First-principles data

compound; symmetry; theory; result
rhombohedral FeO7RbSe2; R-3m; r²SCAN+U; "average net Bader charge per Rb atom 0.91 e; average net Bader charge per Fe atom 2.02 e; average net Bader charge per Se atom 2.55 e; average net Bader charge per O atom -1.15 e"
orthorhombic InLi2; Cmcm; r2SCAN; "average net Bader charge per Li atom 0.85 e; average net Bader charge per In atom -1.69 e"
trigonal CrI6RbV; P312; r²SCAN+U+rVV10; "average net Bader charge per Rb atom 0.84 e; average net Bader charge per Cr atom 1.27 e; average net Bader charge per V atom 1.24 e; average net Bader charge per I atom -0.56 e"
h-MnO3Y; P63cm; r²SCAN+U; "average net Bader charge per Y atom 2.24 e; average net Bader charge per Mn atom 1.79 e; average net Bader charge per O atom -1.35 e"
monoclinic C16H16I2O14Zn2; C2; r²SCAN+rVV10; "average net Bader charge per Zn atom 1.44 e; average net Bader charge per H atom 0.49 e; average net Bader charge per C atom 0.40 e; average net Bader charge per O atom -1.25 e; average net Bader charge per I atom 0.13 e"
monoclinic AsCl3F6; P21/c; r²SCAN+rVV10; "average net Bader charge per As atom 3.26 e; average net Bader charge per Cl atom 0.28 e; average net Bader charge per F atom -0.68 e"
rhombohedral Br6In2NaSc; R3; r²SCAN+rVV10; "average net Bader charge per Na atom 0.87 e; average net Bader charge per Sc atom 1.92 e; average net Bader charge per In atom 0.77 e; average net Bader charge per Br atom -0.72 e"
tetragonal Ni2Si2Tb; I4/mmm; r2SCAN; "average net Bader charge per Tb atom 1.62 e; average net Bader charge per Ni atom -0.59 e; average net Bader charge per Si atom -0.22 e"
monoclinic F12RaSb2; C2; r²SCAN+rVV10; "average net Bader charge per Ra atom 1.82 e; average net Bader charge per Sb atom 3.38 e; average net Bader charge per F atom -0.72 e"
Ba2CaLaS4; P2/m; r²SCAN+rVV10; "average net Bader charge per Ba atom 1.34 e; average net Bader charge per Ca atom 1.51 e; average net Bader charge per La atom 1.79 e; average net Bader charge per S atom -1.50 e"
Pd6AuSn; C2/m; r2SCAN; "average net Bader charge per Pd atom -0.12 e; average net Bader charge per Au atom -0.18 e; average net Bader charge per Sn atom 0.91 e"
Tl3BiSn2Te6; C2/m; r²SCAN+rVV10; "average net Bader charge per Tl atom 0.42 e; average net Bader charge per Bi atom 0.80 e; average net Bader charge per Sn atom 0.77 e; average net Bader charge per Te atom -0.60 e"
orthorhombic Ag2Ba3In9; Immm; r2SCAN; "average net Bader charge per Ba atom 1.19 e; average net Bader charge per Ag atom -0.41 e; average net Bader charge per In atom -0.31 e"
hexagonal ErGaZn; P63/mmc; r2SCAN; "average net Bader charge per Er atom 1.52 e; average net Bader charge per Zn atom -0.53 e; average net Bader charge per Ga atom -0.99 e"
tetragonal InPd9Sn2; P4/mmm; r2SCAN; "average net Bader charge per Pd atom -0.29 e; average net Bader charge per In atom 0.84 e; average net Bader charge per Sn atom 0.88 e"
monoclinic La6P3S2Te; C2/m; r²SCAN+rVV10; "average net Bader charge per La atom 1.64 e; average net Bader charge per P atom -1.84 e; average net Bader charge per Te atom -1.33 e; average net Bader charge per S atom -1.48 e"
triclinic C11H10Cu2I2N2S; P-1; r²SCAN+rVV10; "average net Bader charge per N atom -1.32 e; average net Bader charge per H atom 0.09 e; average net Bader charge per Cu atom 0.49 e; average net Bader charge per C atom 0.16 e; average net Bader charge per S atom 0.04 e; average net Bader charge per I atom -0.50 e"
CeTeSe; Immm; r²SCAN+rVV10; "average net Bader charge per Ce atom 1.76 e; average net Bader charge per Te atom -0.64 e; average net Bader charge per Se atom -1.13 e"
tetragonal NpO4Rb2; I4/mmm; r²SCAN+U; "average net Bader charge per Rb atom 0.86 e; average net Bader charge per Np atom 2.81 e; average net Bader charge per O atom -1.13 e"
tetragonal CoGaIr2; P4/mmm; r2SCAN; "average net Bader charge per Ir atom -0.75 e; average net Bader charge per Co atom 0.61 e; average net Bader charge per Ga atom 0.88 e"
rhombohedral FeO6RhSr2; R-3; r²SCAN+U; "average net Bader charge per Sr atom 1.64 e; average net Bader charge per Fe atom 1.92 e; average net Bader charge per Rh atom 1.81 e; average net Bader charge per O atom -1.17 e"
Am2BN2I; P21/m; r2SCAN; "average net Bader charge per Am atom 1.48 e; average net Bader charge per B atom 2.10 e; average net Bader charge per N atom -2.13 e; average net Bader charge per I atom -0.81 e"
rhombohedral PSZr2; R3m; r2SCAN; "average net Bader charge per Zr atom 1.63 e; average net Bader charge per P atom -1.84 e; average net Bader charge per S atom -1.43 e"
Au4SnSb3; Pm-3m; r2SCAN; "average net Bader charge per Au atom -0.61 e; average net Bader charge per Sn atom 0.79 e; average net Bader charge per Sb atom 0.55 e"